Simulation summary

[r²SCAN+rVV10] K₄Sr₂SnP₄ (Cc): electron band mass = 0.33 m₀
[r2SCAN] CsCr3S3 (P63/m): electron band mass = 1.20 m₀
[r²SCAN+U] LiMnV(PO4)2F2 (P1): electron band mass = 1.80 m₀
[r2SCAN] Gd₂VO₄(PO₄) (I4̄m2): electron band mass = 2.00 m₀
[r²SCAN+rVV10] C18H10FeN6Pd (Pnnm): electron band mass = 2.60 m₀
[r2SCAN] Lu4Zr3O12 (P-1): electron band mass = 8.70 m₀
[r2SCAN] Eu6PoO12 (R-3): electron band mass = 5.70 m₀
[r²SCAN+rVV10] PaZrI₄ (Cm): electron band mass = 8.70 m₀
[r²SCAN+rVV10] PdTeSe₃ (P1̄): electron band mass = 0.34 m₀
[r²SCAN+U] ScGeMoO₆ (P4₂nm): electron band mass = 5.70 m₀
[r²SCAN+U] iron vanadate (FeVO₄) (Pnc2): electron band mass = 2.50 m₀
[r²SCAN+rVV10] HfSnS₄ (P2/m): electron band mass = 0.41 m₀
[r²SCAN+rVV10] C₁₄H₁₆B₂FeO₄ (C2/m): electron band mass = 3.40 m₀
[r²SCAN+rVV10] C₆H₄N₂O₇ (P2₁): electron band mass = 4.60 m₀
[r²SCAN+U] ZnVO₃ (Pnma): electron band mass = 1.10 m₀
[r2SCAN] Na₂LiBe₂H₇ (P4̄2₁m): electron band mass = 1.50 m₀